Simulation summary

Within DFT-HSE06, HgCd2ZnO4 [#1] is found to have a computed electronic band gap of 1.44 eV.

Ba9MnSn8Ge9 [R3m] was studied in DFT-r2SCAN (remark: the magnetic order is undecided), where its site magnetic moment (max.) equals 4.10 μ_B, its saturation magnetisation μ_0M_s equals 0.07 T and its energy change from FM to the most stable non-FM ordering equals -6 meV per magnetic atom.